crystal  symmetry  system  theory  remark  result
H-terminated Si(111) with one H per top-layer Si atom  -  etch step (*Si)3SiH + HBr(g) → (*Si)3SiBr + H2(g) (HBr replacing H), A = 1.15 nm² per surface cell  r2SCAN+rVV10  -  silicon-bromine distance in the transition-state geometry, for the bond that forms 2.88 Å; H-H distance at the transition state (a bond that the reaction forms) 0.87 Å; Br-H separation at the saddle point (bond broken in the reaction) 1.90 Å; Si-H separation at the saddle point (bond broken in the reaction) 1.77 Å; lower bound on the imaginary frequency of the first-order saddle point 653 cm⁻¹
polar orthorhombic (Pca21) Hf0.5Zr0.5O2 with N on 6.25% of the anion sites and compensating vacancies on 3.12% of the O sites  -  stress-free, one quasi-random Hf16Zr16O58N4 cell  HSE06  not checked against measurements  calculated E_g (counting any defect levels) 4.70 eV
monoclinic HfO2  P21/c  tantalum interstitial (Ta_i), charge +2, spin 1/2, about C1 symmetry, nucleus: Hf with 7 O at 2.11 to 2.24 Å and 1 Ta at 2.76 Å, 2.76 Å from the atom with the most spin  r2SCAN on HSE06 geometries  -  local spin population from Voronoi analysis 0.172 electrons
ZrC  Fm-3m  vacancy-mediated migration of ruthenium, substitutional on the Zr site, paired with V_Zr  optB86b-vdW on r2SCAN geometries  the same calculation in r2SCAN missed its lab check; a lower resting form isn't counted; a lower path may be missing  activation energy for diffusion with a frozen-in vacancy concentration 2.81 eV
gas-phase reaction HfCpCl3 + B(OH)(OSiH3)2 → Hf(OB(OSiH3)2)Cl3 + CpH  -  second reactant: a molecular model of boron's hydroxyl; surface modeled: silica  PBE0-D3(BJ)//ωB97X-D3(BJ)  not checked against measurements  enthalpy of reaction at 298 K 31.5 kJ/mol
an As dangling bond (backed by one As, one Ga and one In) near the interface of Al2O3 on As-terminated In0.5Ga0.5As(001)  -  1.3 Å into the In0.5Ga0.5As from interface 1, the upper As-terminated (001) face of In0.5Ga0.5As against Al2O3, total charge 0, reaction: As-H + H2O → As-OH + H2  RPBE  one path at one site in one model; an end point may not be fully relaxed; not checked against measurements  energy of the initial state with respect to a lone neutral passivated site and a free H2O molecule 0.41 eV
gas-phase reaction Ti(MeCp)(OH)3 → Ti(MeCp)(OH)2 + OH  -  -  a collision-limit estimate on ωB97M-V//PBE0-D3(BJ)  not checked against measurements  upper limit of log10 k∞ (k∞ in s⁻¹) at 200 °C -23.8; upper limit of log10 k∞ (k∞ in s⁻¹) at 300 °C -16.5; upper limit of log10 k∞ (k∞ in s⁻¹) at 400 °C -11.4
gaseous CI3⁻  -  singlet, anion of: triiodomethyl radical  ωB97X-D3(BJ)  -  Hirshfeld partial charge on carbon -0.28 e; partial charge per I atom (Hirshfeld) -0.24 e
NH2(ads) → NH(ads) + H(ads) on the Mo(110) surface  -  -  rev-vdW-DF2  -  breaking N-H bond distance at the TS 1.27 Å; ν‡ (magnitude of the imaginary frequency, fixed slab) 1040 cm⁻¹; net Bader charge of the adsorbate at the transition state -0.80 e; ZPE difference between transition state and initial state -0.20 eV
the reaction Zr(N(CH3)2)(Cp)* → Zr(Cp)* + N(CH3)2* on Si-terminated ZrSi2(021) (axes c < a < b)  -  -  rev-vdW-DF2  this method puts whole depositions too far uphill  ΔE_rxn (species adsorbed separately) -0.73 eV
Ag  Fm-3m  Cd on Ag's site at the intrinsic stacking fault on (111)  r2SCAN (VASP)  not checked against measurements  E_seg at the site nearest the fault plane, negative for binding -0.011 eV
hydrogen-passivated Si0.5Ge0.5(100)-2×1 surface with a single H bonded to every dimer atom  -  etch step (*Ge)(*GeH)(*Si)Si(OH) + H2O(g) + H2O(g) → (*GeH)(*Si)Si(OH)2 + *GeH + H2O(g) (H2O breaking the Si-Ge back bond, with a second H2O as the proton's relay), initial d(Si–O) = 1.66 Å, d(Si–Si) = 2.36 Å, d(Si–Ge) = 2.40 and 2.47 Å at the reacting Si, 2.40 Å bond cleaved, 1.22 nm² supercell  HSE06-D3(BJ)//r2SCAN+rVV10  its k-points omit Γ, so the gap may be too wide; one random arrangement of the alloy  calculated E_g of the thin slab before reaction, surface states included 2.02 eV; position of the slab's highest filled level prior to reaction, with the vacuum level set to zero -5.13 eV; position of the slab's lowest empty level prior to reaction, with the vacuum level set to zero -3.11 eV; calculated energy gap E_g of the thin slab with its surface states at the transition state 1.90 eV; calculated post-step slab gap (thin slab, incl. surface states, free of gaseous products) 2.15 eV; top of the slab's occupied states relative to vacuum at the end of the step, with any evolved gas removed -5.20 eV
AlSb  -  arsenic interstitial (As_i)  HSE06  a lower state may be missing; spin-orbit coupling matters here, and is left out; a charge may not be stable; this method missed its lab check  E(0/+1) - E_VBM 0.59 eV; donor ionization energy (0/+1) 1.17 eV; acceptor ionization energy (-1/0) 0.70 eV; E_CBM - E(-1/0) 1.06 eV
YPdAl  Pnma  r2SCAN cell and atomic positions, with c > a > b  r2SCAN  -  ballistic-limit conductance per cross-sectional area, current crossing the (001) plane 0.304 ×10¹⁵ S/m²; ballistic-limit conductance per cross-sectional area, current crossing the (100) plane 0.375 ×10¹⁵ S/m²; ballistic-limit conductance per cross-sectional area, current crossing the (010) plane 0.406 ×10¹⁵ S/m²; ballistic-limit conductance per cross-sectional area, current crossing the (110) plane 0.417 ×10¹⁵ S/m²; ballistic-limit conductance per cross-sectional area, current crossing the (101) plane 0.371 ×10¹⁵ S/m²; ballistic-limit conductance per cross-sectional area, current crossing the (011) plane 0.397 ×10¹⁵ S/m²
SiF4 adsorbed on α-quartz SiO2(0001) with 9.7 geminal silanols per nm²  -  coverage 0.70 per nm², intact  r2SCAN+rVV10  -  adsorbate charge state from Bader charge analysis (net charge, electron gain negative) -0.02 e; adsorption-induced change in vacuum level, ΔE_vac 0.04 eV
amorphous InGaZnO4  -  O atom (neighbours Ga at 1.85 Å (which has 4 O), In at 2.09 Å (5 O), In at 2.23 Å (5 O); 2.83 Å from the defect) at an O vacancy (charge +2; the missing O was bonded to 3 In and 1 Ga; nearest metals In at 2.2 Å, Ga at 2.2 Å, In at 2.4 Å, In at 2.9 Å and Zn at 3.5 Å)  r2SCAN with half a core hole  such values missed their lab check; a learned potential made the glass  O K-edge NEXAFS onset shift referenced to the same atom without the defect -0.11 eV; centre-of-gravity shift of the O K-edge absorption spectrum with respect to the same atom in the defect-free cell 0.10 eV
Si substituting for Co at the coincidence interface of B20 CoSi(001) with Ta-terminated WC-type TaN(0001)  -  substituting on the most open Co site, one antisite atom per 1.54 nm², matched at 8:21 surface cells, rotated by 0°, TaN strained by -0.5% and -1.5%  r2SCAN  not checked against measurements; an idealized interface, with no sites tried inside the TaN; the host has moments that may be an artifact; the interface was relaxed in a higher electronic state  segregation energy E_seg (zero: solute substituting in bulk CoSi, negative: bound) -1.45 eV
MgO  Fm-3m  brittle cleavage parallel to the (211) crystallographic plane, cleaved between atomic layers 0.86 Å apart, each surface terminated by both Mg and O  r2SCAN  -  cohesive stress at a rigid separation of 0.15 Å 22.8 GPa; cohesive stress at a rigid separation of 0.3 Å 37.0 GPa; cohesive stress at a rigid separation of 0.45 Å 45.0 GPa; cohesive stress at a rigid separation of 0.6 Å 48.6 GPa; cohesive stress at a rigid separation of 0.71 Å 49.3 GPa; cohesive stress at a rigid separation of 0.8 Å 48.9 GPa
rupture of the Si–N linkage upon NH2O⁻ attack on SiF3–N(SiH3)2 (a molecular model of silicon nitride) in aqueous media  -  3 additional explicit H₂O, etchant at 1 mol L⁻¹, associative reaction path  LC-ωPBE-D3(BJ)/SMD//B3LYP-D4  this method missed its lab check; no saddle was found, so a constrained structure stands in for it; in ωB97M-V/SMD it lies below a neighboring minimum, so is no barrier from that side  free energy of the Si–N bond-forming transition state TS1 relative to the isolated reactants at 25 °C 33.7 kJ/mol
pair of neutral Nb and Te atoms in vacuum  -  lowest electronic state found, head-on collision, vs. center-of-mass energy  scalar-relativistic PBE0  not checked against measurements  apsis of the collision at 1 eV 1.964 Å; apsis of the collision at 3 eV 1.897 Å; apsis of the collision at 10 eV 1.747 Å; apsis of the collision at 30 eV 1.532 Å; apsis of the collision at 100 eV 1.235 Å; apsis of the collision at 300 eV 0.958 Å
Ca-Hf co-doped wurtzite AlN with 16.7% Ca and 16.7% Hf on the cation sites  -  (0001) film, +3% epitaxial strain, one Al32Ca8Hf8N48 SQS supercell  r2SCAN+rVV10  -  average Born effective charge of Al perpendicular to the c axis 2.65 e; mean Born dynamical charge of Al along [0001] or [001] (c axis) 2.79 e; average Born effective charge of Ca perpendicular to the c axis 2.12 e; mean Born dynamical charge of Ca along [0001] or [001] (c axis) 2.26 e; average Born effective charge of Hf perpendicular to the c axis 3.49 e; mean Born dynamical charge of Hf along [0001] or [001] (c axis) 4.05 e
AlH adsorbate on Ir(111)  -  -  rev-vdW-DF2  -  sum of net atomic Bader charges over the adsorbate 1.34 e; ΔΦ upon adsorption (1 adsorbate per 1.03 nm²) -0.13 eV; highest-frequency harmonic mode of the adsorbate 1888 cm⁻¹
4H-SiC(000-1) with a full monolayer of hydrogen atop the surface carbon atoms  -  surface C atom (bonded to 3 Si, and to O of the adsorbate; level with the adsorbate-free surface's top heavy atom) beside reacted atomic O (turned into OH (with H from the slab, on C)), adsorbed at a surface density of 1.02 × 10¹⁴ per cm²  r2SCAN ΔSCF on r2SCAN+rVV10 geometries  other products may be lower  C 1s BE (vs. E_vac of the adsorbate-free surface, one-point calibration to experiment) 287.58 eV; ΔBE(C 1s) vs. the substrate peak 1.70 eV; initial-state part of BE(C 1s) − BE(substrate C 1s) 1.38 eV; final-state (screening) contribution to the C 1s binding energy shift from the substrate line 0.32 eV
P21/c monoclinic phase of HfO2 with Sc dopants on 6.25% of cation sites and W co-dopants on 3.12%  -  fully relaxed, single Hf29Sc2WO64 SQS  r2SCAN  not checked against measurements  direction-averaged optical permittivity 4.62
tetragonal Mo5Si3  I4/mcm  relaxed using the r2SCAN functional  PBEsol  -  ballistic-limit conductance per cross-sectional area, current crossing the (001) plane 0.451 ×10¹⁵ S/m²; ballistic-limit conductance per cross-sectional area, current crossing the (100) plane 0.498 ×10¹⁵ S/m²; ballistic-limit conductance per cross-sectional area, current crossing the (110) plane 0.470 ×10¹⁵ S/m²; ballistic-limit conductance per cross-sectional area, current crossing the (101) plane 0.464 ×10¹⁵ S/m²; ballistic-limit conductance per cross-sectional area, current crossing the (111) plane 0.470 ×10¹⁵ S/m²
gaseous BHEt  -  name: ethylhydridoboron  CCSD(T)//ωB97X-D3(BJ)  not checked against measurements  vertical ionization potential 7.86 eV
dissociative (e,2e) reaction of gas-phase AsHBr leading to neutral AsBr and the H⁺ ion  -  -  ωB97M-V//ωB97X-D3(BJ)  not checked against measurements  minimum energy thermochemically required for the reaction at 0 K 16.20 eV
sulfur at a Σ = 27 (115)[1-10] symmetrical tilt boundary in an fcc copper bicrystal  -  1 solute atom per 1.00 nm²  RPBE  only its sign in r2SCAN was checked against measurements; the fracture surfaces are metastable  solute-induced change in the work of separation per solute atom in the Rice-Wang model, solute staying where cleavage leaves it (negative = embrittling) -1.54 eV
a-In-Zn-O (cation ratio In:Zn = 2:1)  -  In atom (bonded to 4 O and 1 H; to 5 O without the defect; 1.96 Å from the defect) at interstitial H (charge -1; as H on metal; nearest metals Zn at 1.7 Å, In at 2.0 Å, Zn at 2.7 Å, In at 2.8 Å and In at 3.2 Å)  r2SCAN  such values missed their lab check, which had only other elements; a learned potential made the glass; usually not the lowest form at this charge  indium-115 quadrupolar coupling C_Q -213 MHz; η_Q 0.17
Si vacancy with added 2 H near the interface of SiO2 on 4H-SiC(11-20)  -  depth 2.3 Å in 4H-SiC, interface 1  r2SCAN  one site in one model; not checked against measurements  E_b relative to 2 free H atoms (positive if bound), at fixed charge q = -2 8.32 eV; binding energy (positive if bound) relative to 2 free H atoms (Fermi level at the CBM of 4H-SiC) 8.32 eV
polar orthorhombic (Pca21) HfO2 with Y on 6.25% of the cation sites and compensating vacancies on 1.56% of the O sites, with the dopants filling adjacent cation planes in turn, normal to the polar phase's b axis  -  stress-free, Hf30Y2O63 cell, uniform polarization reversal with the polar and spacer layers swapping roles  HSE06 on r2SCAN+rVV10 geometries  another path to the same state is lower  calculated E_g (at the transition state) 5.04 eV
a-InGaZnO (In:Ga:Zn = 2:3:1)  -  O atom (bonded to 2 In and 1 Ga; 2.12 Å from the defect) at an O vacancy (charge +2; the missing O was bonded to 1 In and 2 Ga; nearest metals In at 2.2 Å, Ga at 2.2 Å, Ga at 2.3 Å, In at 3.4 Å and Zn at 3.4 Å)  r2SCAN  such values missed their lab check; a learned potential made the glass  ¹⁷O C_Q 5.70 MHz; η_Q 0.74